Calculated properties

When WNi2 (Immm) is calculated with GGA-PBEsol (remark: without LO-TO splitting), the maximum zone-center phonon frequency (no LO-TO splitting) is 269 cm-1.

We ran PET-OMAD-S (machine-learned potential) on Ti3InN (C2/m) (remark: without LO-TO splitting) and found that its maximum zone-center phonon frequency (no LO-TO splitting) is 624 cm-1.